Calculated properties

4H-SiC, Ga substitutional on Si complexed with a vanadium substitutional on Si, 4H polytype, charge -1, spin 1/2, on the hexagonal site of Si and the quasi-cubic site of Si, about Cs symmetry, nucleus: Si with 4 C at 1.84 to 1.90 Å, 3.12 Å from the atom with the most spin, mean of 2 alike; DFT-HSE06; net unpaired spin inside the atomic Voronoi polyhedron 0.006 electrons; Ns↑ − Ns↓ in the atom's PAW sphere 0.003 electrons; p-orbital spin population in the atom's PAW sphere 0.004 electrons; d-orbital spin population in the atom's PAW sphere -0.001 electrons
monoclinic HfO2, S substitutional on O complexed with F in an interstitial position (S_O–F_i), charge 0, spin 1/2, on the O site with 3 Hf at a mean 2.08 Å, about C1 symmetry, nucleus: Hf with 7 O at 2.10 to 2.25 Å and 1 S at 2.55 Å, 2.55 Å from the atom with the most spin; DD-PBE0 on HSE06 geometries (remark: this charge is never the stable one); net unpaired spin inside the atomic Voronoi polyhedron -0.002 electrons